DFT results

According to DFT (LDA), ordered Si0.5Sn0.5 (space group P3m1) (remark: doubtful) has a density of states N(E) averaged over approximately EF ± 0.4 eV of 0.118 states/eV per atom.